hydroxylated monoclinic HfO2(001), with 7.6 bridging OH per nm², then modified (OH replaced by Br: 0.9 per nm²), recoil ejection of HfBr from the surface, kick along the outward normal to the group HfBr as a whole, which has 6 Hf-O bonds to the surface and whose Hf lies 2.44 Å below the highest atom, 1.06 nm² cell at 0 K, one trajectory after a recoil of 17.0 eV by r2SCAN molecular dynamics (remark: may be off, as the trajectory didn't conserve energy well) -> polar ejection angle θ of HfBr(OH)3 at the moment of escape 33 °, in-plane COM kinetic energy of the outgoing HfBr(OH)3 as it escapes the surface 0.57 eV, E_kin (rot. + vib.) of the outgoing HfBr(OH)3 as it escapes the surface 1.92 eV, slab kinetic energy at the moment of HfBr(OH)3 escape 2.85 eV, largest slab-atom displacement at the moment the ejected HfBr(OH)3 comes clear 2.06 Å
initially bare Mo(110), then modified (added N: 1.2 per nm²), recoil ejection of MoN from the surface, kick along the outward normal to the group MoN as a whole with ligands that it shared with its neighbours, which has 10 Mo-Mo and 3 N-Mo bonds to the surface and whose Mo lies 1.10 Å below the highest atom, 0.84 nm² cell at 0 K, one trajectory after a recoil of 9.319 eV by r2SCAN molecular dynamics -> zenith angle of the direction of travel as the ejected Mo clears the surface 31 °, lateral KE of the ejected Mo as it comes clear 0.11 eV, slab kinetic energy as the Mo atom clears the surface 0.93 eV, max. displacement in the slab as the Mo gets clear 0.29 Å